First-principles data

| Formula | Case | Theory | Remark | Surface stress along the cell's 5.01 Å edge (positive if tensile) [N/m] | Surface stress perpendicular to the cell's 5.01 Å edge (positive if tensile) [N/m] | Magnitude of the shear surface stress along the cell's 5.01 Å edge [N/m] |
|---|---|---|---|---|---|---|
| substrate-free HfO2 film with a thickness of 6 cation layers, cut parallel to the (100) plane of the polar Pca21 crystal | polar axis ∥ c, 1 O removed and 1 NH put in instead at each surface of a 25 Å² cell | r2SCAN+rVV10 | not checked against measurements | 0.25 | 0.29 | 5.56 |